Computed values

Formula	Symmetry	Case	Theory	Remark	Result	experiment
monoclinic La$_2$Nb$_{12}$W$_3$O$_{37}$	C2/m	-	r2SCAN meta-GGA	the magnetic order is undecided	magnetic moment 0.05 Bohr magnetons per atom	-
rhombohedral TaB$_2$	R$\bar{3}$m	-	DFT (PBEsol)	-	calculated density 11.88 g cm⁻³; density of states at the Fermi level 0.20 per eV per atom	TaB2 (P6/mmm): density 12.6 g/cm³ (298 K)
monoclinic RbNb$_3$Se$_3$(001) surface	P2$_1$/m	-	r2SCAN meta-GGA	-	surface energy γ 0.16 J m⁻²	-
trigonal VO$_2$	P$\bar{3}$m1	-	r2SCAN meta-GGA	-	calculated density 4.08 g cm⁻³; energy relative to competing phases 216 meV atom⁻¹; cohesive energy 5.87 eV atom⁻¹; density of states at the Fermi level 0.58 per eV per atom	VO2 (P21/c): density 4.68 g/cm³, cohesive energy 5.96 eV per atom (heats of formation)
orthorhombic ZnBe$_3$Te$_4$	Pmn2$_1$	-	r2SCAN with the gap of HSE06, with independent particles	-	highest principal refractive index n$_{max}$ (633 nm) 2.80	-
LaNiAl2	Cmmm	-	DFT (PBEsol)	-	bulk modulus B$_0$ 86 GPa	-
trigonal PbCO$_3$	P3$_2$21	-	rev-vdW-DF2	-	magnetic moment 0.00 Bohr magnetons per atom	-
triclinic TlLa$_2$VW$_2$O$_{12}$	P$\bar{1}$	temperature: 300	Boltzmann equation in PET-MAD, on a structure that the potential relaxed and DFT didn't	-	mean lattice thermal conductivity κ$_L$ at room temperature (BTE, machine learning potential) 0.77 W/(m K); lattice thermal conductivity along the most conductive direction at room temperature from the Boltzmann transport equation with a machine-learned potential 1.02 W/(m K); smallest principal value of the MLIP-based BTE lattice thermal conductivity tensor at room temperature 0.54 W/(m K); lattice thermal conductivity anisotropy ratio κ$_{max}$/κ$_{min}$ at room temperature (BTE, machine-learned potential) 1.88; average isotopically pure lattice thermal conductivity at room temperature (BTE, machine-learning potential) 0.77 W/(m K); mean relative phonon linewidth at room temperature (BTE, machine-learning potential) 5.01 %	-